crystal	symmetry	theory	result
Tl2PtU3O12	R-3m, no. 166	r2SCAN	uranium 6d occupation number per atom 1.7; band center ε_6d − E_VBM of occupied U states -3.87 eV; uranium 5f occupation number per atom 2.4; band center ε_5f − E_VBM of occupied U states -2.47 eV; oxygen 2p occupation number per atom 4.5; band center ε_2p − E_VBM of occupied O states -2.79 eV
Rb3La2PaSe6	C2/m, no. 12	r2SCAN+rVV10	rubidium 4p occupation number per atom 6.0; centre of gravity of the occupied Rb 4p states with respect to the Fermi energy -12.72 eV; lanthanum 5d occupation number per atom 1.8; lanthanum 4f occupation number per atom 0.2; centre of gravity of the occupied La 4f states with respect to the Fermi energy -3.26 eV; protactinium 6d occupation number per atom 2.2
Pt12In3Ga	P4/mmm, no. 123	r2SCAN	platinum 5d occupation number per atom 9.0; centre of gravity of the occupied Pt 5d states with respect to the Fermi energy -3.19 eV; indium 5s occupation number per atom 1.1; centre of gravity of the occupied In 5s states with respect to the Fermi energy -6.38 eV; indium 5p occupation number per atom 2.0; centre of gravity of the occupied In 5p states with respect to the Fermi energy -4.73 eV
TiCrRuGa	F-43m, no. 216	r2SCAN	titanium 3d occupation number per atom 2.9; centre of gravity of the occupied Ti 3d states with respect to the Fermi energy -2.44 eV; chromium 3d occupation number per atom 5.0; centre of gravity of the occupied Cr 3d states with respect to the Fermi energy -2.70 eV; ruthenium 4d occupation number per atom 7.4; centre of gravity of the occupied Ru 4d states with respect to the Fermi energy -2.85 eV
Ir2AuB2	I4/mmm, no. 139	r2SCAN	iridium 5d occupation number per atom 7.8; centre of gravity of the occupied Ir 5d states with respect to the Fermi energy -3.64 eV; gold 5d occupation number per atom 9.7; centre of gravity of the occupied Au 5d states with respect to the Fermi energy -4.35 eV; boron 2p occupation number per atom 2.3; centre of gravity of the occupied B 2p states with respect to the Fermi energy -5.90 eV
TlCuZrSe3	Cmcm, no. 63	r2SCAN	selenium 4p occupation number per atom 4.6; band center ε_4p − E_VBM of occupied Se states -3.19 eV
ScMoC2	R-3m, no. 166	r2SCAN	scandium 3d occupation number per atom 1.9; molybdenum 4d occupation number per atom 4.8; carbon 2p occupation number per atom 3.3; centre of gravity of the occupied C 2p states with respect to the Fermi energy -3.54 eV
LaErS3	Pnma, no. 62	r2SCAN	lanthanum 5d occupation number per atom 1.7; lanthanum 4f occupation number per atom 0.2; band center ε_4f − E_VBM of occupied La states -1.61 eV; erbium 5d occupation number per atom 1.8; sulfur 3p occupation number per atom 4.7; band center ε_3p − E_VBM of occupied S states -2.06 eV
Hf2CoRu5B2	P4/mbm	r2SCAN	hafnium 5d occupation number per atom 2.8; centre of gravity of the occupied Hf 5d states with respect to the Fermi energy -2.93 eV; cobalt 3d occupation number per atom 7.4; centre of gravity of the occupied Co 3d states with respect to the Fermi energy -3.45 eV; ruthenium 4d occupation number per atom 7.3; centre of gravity of the occupied Ru 4d states with respect to the Fermi energy -2.78 eV
cesium indium pyrophosphate (CsInP2O7)	P2_1/c, no. 14	r2SCAN	cesium 5p occupation number per atom 6.0; band center ε_5p − E_VBM of occupied Cs states -5.67 eV; indium 5s occupation number per atom 0.5; band center ε_5s − E_VBM of occupied In states -6.60 eV; indium 5p occupation number per atom 0.8; band center ε_5p − E_VBM of occupied In states -4.87 eV
K3CaV2O8	C2/m	r2SCAN	potassium 3p occupation number per atom 6.0; band center ε_3p − E_VBM of occupied K states -11.27 eV; vanadium 3d occupation number per atom 3.0; band center ε_3d − E_VBM of occupied V states -2.68 eV; oxygen 2p occupation number per atom 4.9; band center ε_2p − E_VBM of occupied O states -1.62 eV
La8CoIrPd2	P2/m, no. 10	r2SCAN	iridium 5d occupation number per atom 7.9; centre of gravity of the occupied Ir 5d states with respect to the Fermi energy -2.98 eV; palladium 4d occupation number per atom 9.1; centre of gravity of the occupied Pd 4d states with respect to the Fermi energy -3.74 eV
SrLa2Pd2	P4/mbm, no. 127	r2SCAN	lanthanum 5d occupation number per atom 2.2; centre of gravity of the occupied La 5d states with respect to the Fermi energy -1.84 eV; lanthanum 4f occupation number per atom 0.1; centre of gravity of the occupied La 4f states with respect to the Fermi energy -1.96 eV; palladium 4d occupation number per atom 9.3; centre of gravity of the occupied Pd 4d states with respect to the Fermi energy -3.24 eV
Ti4WRh3	P4/mmm	r2SCAN	titanium 3d occupation number per atom 2.8; centre of gravity of the occupied Ti 3d states with respect to the Fermi energy -2.48 eV; tungsten 5d occupation number per atom 5.2; centre of gravity of the occupied W 5d states with respect to the Fermi energy -2.02 eV; rhodium 4d occupation number per atom 8.3; centre of gravity of the occupied Rh 4d states with respect to the Fermi energy -3.53 eV
KAg2RhF6	R-3	r2SCAN	potassium 3p occupation number per atom 6.0; band center ε_3p − E_VBM of occupied K states -11.95 eV; silver 4d occupation number per atom 9.9; band center ε_4d − E_VBM of occupied Ag states -1.44 eV; rhodium 4d occupation number per atom 7.1; band center ε_4d − E_VBM of occupied Rh states -1.87 eV
Y2Cr2Co15	R-3m, no. 166	r2SCAN	yttrium 4d occupation number per atom 2.4; centre of gravity of the occupied Y 4d states with respect to the Fermi energy -2.78 eV; chromium 3d occupation number per atom 5.3; centre of gravity of the occupied Cr 3d states with respect to the Fermi energy -2.34 eV; cobalt 3d occupation number per atom 7.7; centre of gravity of the occupied Co 3d states with respect to the Fermi energy -2.84 eV
Ti3TaPd2	P4/mmm, no. 123	r2SCAN	titanium 3d occupation number per atom 2.8; centre of gravity of the occupied Ti 3d states with respect to the Fermi energy -1.75 eV; tantalum 5d occupation number per atom 4.1; centre of gravity of the occupied Ta 5d states with respect to the Fermi energy -1.91 eV; palladium 4d occupation number per atom 9.2; centre of gravity of the occupied Pd 4d states with respect to the Fermi energy -3.91 eV
YZn2Ge	P4/mmm	r2SCAN	germanium 4p occupation number per atom 3.3; centre of gravity of the occupied Ge 4p states with respect to the Fermi energy -2.79 eV
LiSrTeI	R-3m, no. 166	r2SCAN+rVV10	tellurium 5s occupation number per atom 1.8; band center ε_5s − E_VBM of occupied Te states -9.55 eV; tellurium 5p occupation number per atom 5.4; band center ε_5p − E_VBM of occupied Te states -1.10 eV; iodine 5p occupation number per atom 5.7; band center ε_5p − E_VBM of occupied I states -1.72 eV
Mg2Pd3Sn3	P63/mcm	r2SCAN	palladium 4d occupation number per atom 9.4; centre of gravity of the occupied Pd 4d states with respect to the Fermi energy -3.66 eV; tin 5s occupation number per atom 1.6; centre of gravity of the occupied Sn 5s states with respect to the Fermi energy -7.35 eV; tin 5p occupation number per atom 2.8; centre of gravity of the occupied Sn 5p states with respect to the Fermi energy -3.32 eV
Li2PaPt2	R-3m	r2SCAN	protactinium 6d occupation number per atom 3.1; centre of gravity of the occupied Pa 6d states with respect to the Fermi energy -3.14 eV; protactinium 5f occupation number per atom 1.6; centre of gravity of the occupied Pa 5f states with respect to the Fermi energy -1.84 eV; platinum 5d occupation number per atom 8.9; centre of gravity of the occupied Pt 5d states with respect to the Fermi energy -3.94 eV
CrFe3Ni12	P4/mmm, no. 123	r2SCAN	chromium 3d occupation number per atom 5.2; centre of gravity of the occupied Cr 3d states with respect to the Fermi energy -1.87 eV; iron 3d occupation number per atom 6.6; centre of gravity of the occupied Fe 3d states with respect to the Fermi energy -3.79 eV; nickel 3d occupation number per atom 8.8; centre of gravity of the occupied Ni 3d states with respect to the Fermi energy -2.42 eV
La2Rh4Sb3As	P-4m2, no. 115	r2SCAN	antimony 5s occupation number per atom 1.5; centre of gravity of the occupied Sb 5s states with respect to the Fermi energy -10.23 eV; antimony 5p occupation number per atom 3.3; centre of gravity of the occupied Sb 5p states with respect to the Fermi energy -3.79 eV; arsenic 4s occupation number per atom 1.6; centre of gravity of the occupied As 4s states with respect to the Fermi energy -11.69 eV
thallium hexafluorogermanate (Tl2GeF6)	P-3m1, no. 164	r2SCAN	thallium 6s occupation number per atom 1.9; band center ε_6s − E_VBM of occupied Tl states -1.23 eV; thallium 6p occupation number per atom 0.4; band center ε_6p − E_VBM of occupied Tl states -2.94 eV; germanium 4s occupation number per atom 0.5; band center ε_4s − E_VBM of occupied Ge states -7.35 eV
HfGeSe3	Pnma, no. 62	r2SCAN+rVV10	hafnium 5d occupation number per atom 2.7; germanium 4s occupation number per atom 1.8; band center ε_4s − E_VBM of occupied Ge states -6.63 eV; germanium 4p occupation number per atom 1.9; selenium 4p occupation number per atom 4.5; band center ε_4p − E_VBM of occupied Se states -2.73 eV
Na8OI3Br3	R-3m, no. 166	r2SCAN+rVV10	oxygen 2p occupation number per atom 5.4; band center ε_2p − E_VBM of occupied O states -0.16 eV; iodine 5p occupation number per atom 5.7; band center ε_5p − E_VBM of occupied I states -1.72 eV; bromine 4p occupation number per atom 5.7; band center ε_4p − E_VBM of occupied Br states -2.50 eV
Y2ZnGa8	P4/mmm, no. 123	r2SCAN	gallium 4p occupation number per atom 2.0; centre of gravity of the occupied Ga 4p states with respect to the Fermi energy -3.52 eV
LaCo6Zn6	Immm	r2SCAN	zinc 3d occupation number per atom 10; centre of gravity of the occupied Zn 3d states with respect to the Fermi energy -7.54 eV
Cr5S8	C2/m, no. 12	r2SCAN	chromium 3d occupation number per atom 4.7; centre of gravity of the occupied Cr 3d states with respect to the Fermi energy -2.42 eV; sulfur 3p occupation number per atom 4.6; centre of gravity of the occupied S 3p states with respect to the Fermi energy -3.16 eV
SrCaGa	Pnma, no. 62	r2SCAN	gallium 4s occupation number per atom 1.7; centre of gravity of the occupied Ga 4s states with respect to the Fermi energy -5.60 eV; gallium 4p occupation number per atom 3.5; centre of gravity of the occupied Ga 4p states with respect to the Fermi energy -0.89 eV
Ba2Pd4GaAs3	P-4m2	r2SCAN	barium 5p occupation number per atom 6.0; centre of gravity of the occupied Ba 5p states with respect to the Fermi energy -13.25 eV; palladium 4d occupation number per atom 9.3; centre of gravity of the occupied Pd 4d states with respect to the Fermi energy -3.18 eV; gallium 4s occupation number per atom 1.5; centre of gravity of the occupied Ga 4s states with respect to the Fermi energy -6.11 eV
MnFe2	I41/amd	r2SCAN	manganese 3d occupation number per atom 5.7; centre of gravity of the occupied Mn 3d states with respect to the Fermi energy -2.79 eV; iron 3d occupation number per atom 6.7; centre of gravity of the occupied Fe 3d states with respect to the Fermi energy -3.01 eV